CH3CHCH2* scission to CH2CHCH2* + H* on Si-terminated IrSi (011) (axis convention b < a < c) precovered by 15.3 Si nm⁻², 1.57 nm² cell | harmonic transition-state theory on rev-vdW-DF2 (remark: this method missed its lab check on clean surfaces' barriers; the surface itself rearranges; an adsorbed state may be short-lived; the barrier may be too high, as the path starts above the reactants' lowest state; the layer is metastable) | log10 of the reverse rate constant in s⁻¹ at 300 °C, per site at unit coverages: 0.0
PbGeSSe monolayer of the SnS structure type whose top side carries Ge and S and whose bottom side carries Pb and Se, relaxed from a polar start | r2SCAN+rVV10 (remark: not checked against measurements; another form is lower than the polar one) | r(Pb–S) at the 5-coordinate Pb site: 2.66 Å | shortest Pb–Se bond length for 5-coordinate Pb: 2.86 Å | longest Pb-Se distance for 5-coordinate Pb: 3.22 Å | shortest Ge–S bond length for 5-coordinate Ge: 2.52 Å | longest Ge-S distance for 5-coordinate Ge: 3.61 Å | r(Ge–Se) at the 5-coordinate Ge site: 2.53 Å
IrAl [Pm-3m], I trapped at a vacancy of Ir, I next to 8 Al and 6 Ir, including the vacancy's formation, I taken from HI with release of H2, removed Ir referred to the pure element | r2SCAN+rVV10 on rescaled r2SCAN geometries (remark: not checked against measurements; the real crystal is probably full of vacancies, unlike this ideal one) | solution energy E_sol excluding zero-point energy: 8.52 eV | zero-point-corrected dissolution energy (zero-point term from r²SCAN): 8.54 eV
amorphous phase of In-Ga-Zn-O with 1:4:1 cation stoichiometry, O atom (bonded to 3 Ga; 3.65 Å from the defect) (the lower in coupling of 2 such) at an O vacancy holding two H (charge +2; as one H on metal and a hydroxyl; the missing O was bonded to 2 Ga and 1 Zn; nearest metals Ga at 1.9 Å, Ga at 2.2 Å, Zn at 2.6 Å, Ga at 3.0 Å and Ga at 3.6 Å) | r2SCAN (remark: such values missed their lab check; a learned potential made the glass) | oxygen-17 quadrupolar coupling C_Q: 5.88 MHz | asymmetry ηQ of the quadrupole coupling tensor: 0.30
TaB2 (tantalum diboride) [P6/mmm], Ru diffusion via vacancies, on Ta's site, paired with a vacancy of Ta | r2SCAN | net atomic charge of Ru from Bader analysis, lowest-energy state: 0.00 e | μ(Ru) in the lowest-energy state: 0 μ_B | ground-state relaxation volume: -2.7 Å3 | shortest Ru-B distance in the lowest-energy state: 2.15 Å
product complex (PC) for InHF2 + H2 → InH2F + HF (protolysis, gas phase), singlet | ωB97X-D3(BJ) | In–F distance (bond broken in the reaction): 2.33 Å | Mayer bond order of the In–F bond broken in the reaction: 0.28 | scissile H–H bond distance: 3.20 Å | Mayer bond order of the H-H bond cleaved in the reaction: 0.00 | r_In–H (bond formed during the reaction): 1.69 Å | In–H Mayer BO (bond made in the reaction): 0.95
NbP (niobium phosphide) [I41md], free-standing 1.84 nm thick (100) film, 11 atomic layers, 300 K, current along [010] | PBEsol + non-self-consistent spin-orbit coupling on rescaled r2SCAN geometries (remark: not checked against measurements; functionals differ widely on its moments; very sensitive to the Fermi level) | ballistic conductance per unit width: 4.19 G₀/nm | Sharvin conductance per unit area: 0.178 ×10¹⁵ S/m² | Sharvin conductance per unit area relative to the bulk value: 3.05 | conductivity relative to bulk at the same constant relaxation time: 1.67
adsorbate-free hexagonal La2O3(0001), O atom (bonded to C, and to 2 La of the surface) of intact adsorbed acetic acid, coverage 0.83 per nm² | HSE06 ΔSCF on r2SCAN+rVV10 geometries (remark: its lab check passed, but had no case like this; the substrate's O line converged slowly; at best metastable, as a reacted form is lower; a little less sure, as it converged slowly) | XPS chemical shift of O 1s from the substrate component: 1.77 eV
antipolar orthorhombic (Pbca) ZrO2 with Y on 6.25% of the cation sites and Mo on 3.12% of the cation sites, stress-free, one quasi-random Zr29Y2MoO64 cell | r2SCAN+rVV10 | ECN(Y): 6.9 | mean bond length of yttrium atoms: 2.270 Å | ECN(Zr): 6.8 | mean bond length of zirconium atoms: 2.148 Å | ECN(Mo): 6.4 | mean bond length of molybdenum atoms: 1.976 Å
the fifth intermediate in the aqueous cleavage of the Si-N bond of Si(CH3)(NH2)2-NHSiH3 (a cluster model of SiCN) by H2F3⁻, 3 further explicit waters, etchant at 1 mol/L, associative path; at this point: adduct | ωB97M-V/SMD//B3LYP-D4 | Wiberg bond order (WBO) of the silicon–nitrogen bond to the leaving group: 0.39 | charge of the central Si in Knizia's intrinsic atomic orbital scheme: 1.72 e | charge of the departing N atom in the intrinsic atomic orbital basis: -0.93 e
wurtzite ZnO [P63mc], S on O's site next to a vacancy of O, net spin 0 μB at charge +2 and 1 μB at charge +1, in a metastable form at charge +1 | DD-r2SCAN (remark: one charge is never the lowest (negative U); from an extrapolated curve; such values missed their lab check) | Franck–Condon shift dFC in charge state +1, from the geometry of charge state +2: 1.18 eV | Huang–Rhys factor for lattice relaxation after the charge-state change +2 → +1, evaluated in charge state +1: 65
Ru (ruthenium) [P63/mmc], randomly placed Nb atoms on Ru sites, 12.0 per 100 lattice sites, atoms at rest, averaged over directions | LDA + Kubo-Greenwood on PBEsol geometries | ρ_res: 34.3 μΩ·cm | ratio of residual resistivity ρ0 to defect content: 2.9 μΩ cm per % of sites